Simulation summary

When Rb<sub>2</sub>YBiTe<sub>4</sub> (space group P2/m) is calculated with AM05 (remark: doubtful), the mean electron mass is 0.22 electron masses. When HgGa<sub>4</sub>Bi<sub>4</sub>Se (space group R3m) is calculated with GGA-PBEsol, the shear modulus (Hill average) is 18.45 GPa, the Young's modulus (Hill average) is 48.34 GPa, the elastic constant C11 is 68.87 GPa, the elastic constant C12 is 30.71 GPa, the elastic constant C13 is 26.41 GPa and the elastic constant C33 is 76.20 GPa. We ran GGA-PBEsol on PbSn<sub>5</sub>Se<sub>6</sub> (space group C2/m) and found that its energy of formation is -0.46 eV per atom. When BaHfRuAs2 (space group I-4m2) is calculated with SCAN, the density of states within about 0.2 eV of the Fermi level is 0.493 states/eV per atom. When strontium carbonate (SrCO<sub>3</sub>) (space group R3m) ((11-20) in-plane biaxial strain of -2.25%) is calculated with MACE-MPA-0 (machine-learned potential), the energy relative to the unstrained cell is 4.311 meV/atom and the mean in-plane stress, positive in tension is -2.329 GPa. When TiCu<sub>2</sub>Zn (space group Fm-3m) is calculated with HSE06, the calculated band gap is 0.00 eV. When aluminum arsenate (AlAsO<sub>4</sub>) (space group Cmcm) is calculated with HSE06, the calculated smallest direct gap is 5.073 eV. We ran HSE06 on SrNiAuZn (space group R3m) (fixed SrNiCuZn cell) (remark: without LO-TO splitting) and found that its top optical phonon is 234 cm⁻¹. When vanadyl arsenate (VAsO<sub>5</sub>) (space group P4/nmm) (fixed VPO<sub>5</sub> cell) is calculated with GW (G₀W₀@HSE06), the calculated band gap is 4.44 eV. When Li<sub>3</sub>Ag<sub>2</sub>AuAt<sub>6</sub> (space group P31m) is calculated with GGA-PBEsol, the calculated band gap is 0.69 eV. We ran r2SCAN+D3(BJ) on Zr<sub>3</sub>MoPd<sub>2</sub>Si<sub>3</sub> (space group Amm2) and found that its volume is 16.3 Å³ per atom. When Si<sub>2</sub>CGe (space group P-4m2) is calculated with GGA-PBEsol, the density of states within about 0.2 eV of the Fermi level is 0.216 states/eV per atom, the mean Fermi velocity is 5.286 10⁵ m/s, the Drude plasma energy (mean over directions) is 3.486 eV, the Drude plasma energy (in the basal plane) is 3.829 eV, the Drude plasma energy (along c) is 2.674 eV and the resistivity times mean free path, ρλ (mean over directions) is 23.68 10⁻¹⁶ Ω m².